Simulation summary

Compound & Space group & System & Functional & Remark & Net moment [μB per atom] \\
\hline
PbMoF6 & P312 & - & PBEsol+SOC & - & 0.25 \\
trigonal Ca2MnS3 & #164 & lattice parameters set to Ca2MgS3 values & PBEsol & - & 0.83 \\
monoclinic SrCaFeN2 & #12 & lattice parameters set to BaCaFeN2 values & PBEsol & - & 0.39 \\
orthorhombic VFeAs2 & #26 & - & HSE06 & - & 0.81 \\
monoclinic HfZrVTe6 & #8 & - & rVV10 & - & 0.18 \\
Ni5Co2Sn & I4/mmm & - & SCAN+rVV10 & doubtful: the run may have ended in a false, metastable or unconverged electronic or spin state & 0.77 \\
monoclinic Mo6MnFeAl4C4 & #8 & uniaxial strain ε = +1.6% along [010] & HSE06 & - & 0.20 \\
CrRu3Al2 & Cmmm & - & SOGGA11 & - & 0.01 \\